Simulation summary

When triclinic AgAuGa2Se8 (P-1) is calculated with MACE-MPA-0 (machine-learned potential) (remark: without LO-TO splitting), the highest zone-center phonon frequency is 211 cm⁻¹. We ran HSE06 on AlB2As3 (P63mc) and found that its calculated band gap is 0.84 eV. We ran r2SCAN on cubic AuSnSb (P213) (+3% biaxial strain in the (001) plane) and found that its volume is 25.8 Å³ per atom. When tetragonal Zr4WC4 (I4/m) is calculated with r2SCAN, the density is 8.053 g/cm³, the mean distance to the nearest neighbour is 2.188 Å, the lattice constant a is 7.193 Å, the lattice constant c is 4.757 Å and the mean distance from the W site to its 4 nearest neighbours is 2.178 Å. When chalcopyrite AgAlSe2 (+1.6% uniaxial strain along [110]) is calculated with MS2, the calculated smallest direct gap is 1.655 eV. Measurements on unstrained AgAlSe2 (chalcopyrite, I-42d) find a band gap of 2.55 eV. We ran PBEsol on orthorhombic Hf3NbCN3 (Amm2) and found that its density of states within about 0.2 eV of the Fermi level is 0.299 states/eV per atom, its shear modulus (Hill average) is 177.8 GPa, its Young's modulus (Hill average) is 441.0 GPa, its transverse speed of sound in a polycrystal is 3.781 km/s and its elastic Debye temperature is 554.8 K. We ran PBEsol on orthorhombic BaCu2SiSe4 (I222) and found that its volume is 24.2 Å³ per atom. When trigonal Na2CaMnP2O8 (P-3m1) is calculated with HSE06, the net magnetic moment is 0.36 μB per atom. We ran vdW-DF2 on HfZrTi2Nb4Ge4 (Amm2) and found that its density of states within about 0.4 eV of the Fermi level is 0.576 states/eV per atom. When trigonal ordered WSe1.25Te0.75 (P3m1) (-1% biaxial strain in the (0001) plane) is calculated with HSE06@PBE, the calculated smallest direct gap is 1.027 eV. We ran LAK on R-Nb2O5 (C2/m) (+2% biaxial strain in the (010) plane, other dimensions held) and found that its hole mass (harmonic mean over directions) is 2.018 m_e. We ran r²SCAN+rVV10 on monoclinic ordered MoS0.25Se0.75Te (Cm) (+2.4% shear strain between [010] and [100]) and found that its mean electron effective mass is 0.63 electron masses. We ran HISS on tetragonal Y2PtZn (P4/mmm) and found that its calculated band gap is 0.00 eV. When Ba6MoWO12 (R-3) (+1% biaxial strain in the (10-10) plane) is calculated with r2SCAN (remark: doubtful), the hole mass (harmonic mean over directions) is 4.162 m_e. When tetragonal ordered Ba0.25Sr0.25Ca0.5Te2 (P422) is calculated with HSE06, the calculated smallest direct gap is 1.616 eV and the hole mass (harmonic mean over directions) is 0.329 m_e. When Hf2Zr2CrN5 (Immm) (spins alternating (110) planes) is calculated with PBEsol, the density is 9.941 g/cm³ and the mean distance to the nearest neighbour is 2.189 Å. We ran r2SCAN on Y2As (P4/nmm) and found that its density of states within about 0.2 eV of the Fermi level is 0.669 states/eV per atom, its shear modulus (Hill average) is 49.77 GPa, its Young's modulus (Hill average) is 121.6 GPa, its elastic constant C11 is 125.2 GPa, its elastic constant C12 is 44.50 GPa and its elastic constant C13 is 35.54 GPa. When GeSi5 (P2/c) is calculated with r2SCAN, the lattice constant a is 5.477 Å, the lattice constant b is 5.477 Å, the lattice constant c is 8.659 Å, the density is 2.871 g/cm³, the mean distance to the nearest neighbour is 2.364 Å and the β of the conventional cell is 108.4 °. We ran PBEsol on monoclinic In3Ga3Sb5As (Pm) and found that its formation energy is -0.03 eV per atom. We ran GLLB-SC on orthorhombic Ba2ZnO3 (Immm) (+2% uniaxial strain along [100]) (remark: doubtful) and found that its hole mass (harmonic mean over directions) is 1.768 m_e. When rhombohedral InAlO3 (R3c) (-1.5% biaxial strain in the (0001) plane, other dimensions held) is calculated with r2SCAN (remark: without LO-TO splitting), the highest zone-center phonon frequency is 731 cm⁻¹. When monoclinic FeOCl (P2/c) is calculated with HSE06, the largest spin moment on one atom is 4.121 μB. We ran PBEsol on tetragonal SrAuNiBiSb (P4/nmm) and found that its density of states within about 0.2 eV of the Fermi level is 0.369 states/eV per atom. We ran PBEsol on cubic MoFe4Au (F-43m) (remark: doubtful) and found that its volume is 12.2 Å³ per atom.